First-principles data

At the DD-RSH-CAM with spin-orbit coupling level, Pb3Bi(PO4)3 (Cc) (on the r2SCAN structure) shows a calculated direct band gap of 5.60 eV.
According to MS2, cubic potassium manganese trifluoride (remark: in its own antiferromagnetic order) has a net magnetic moment μ of 0.00 μB/atom.